1. MgZnSe2 (magnesium zinc selenide) (space group P-4m2, No. 115), beryllium atom occupying a magnesium lattice site, an ordered alloy: r²SCAN+rVV10 net atomic charge of Be from Bader analysis, defect charge state 0 1.65 e
2. adsorbate-free GaAs(110), neutral Be atom on Ga's site, 1.35 nm² cell: r²SCAN+rVV10 QTAIM charge of the Be atom in the top atomic layer 1.57 e, q_Bader(Be), second atomic layer 1.56 e, q_Bader(Be), third atomic layer 1.57 e, Bader charge of Be in layer 4 1.57 e, q(Be) from Bader partitioning, layer 6 1.57 e